Calculated properties

According to r2SCAN ΔSCF on r2SCAN+rVV10 geometries, a surface Al atom (bonded to 6 Ru and 3 Al, and to S of the adsorbate; level with the adsorbate-free surface's top heavy atom) beside adsorbed atomic S on bare, unpassivated (110) RuAl (at a coverage of 1.00/nm²) (remark: its lab check passed, but had no case like this) has an Al 2p3/2 binding energy shift relative to the substrate peak of 0.57 eV, an initial-state contribution to the Al 2p3/2 core-level shift relative to the substrate peak of 0.70 eV and an Al 2p3/2 final-state shift vs. the substrate line of -0.13 eV.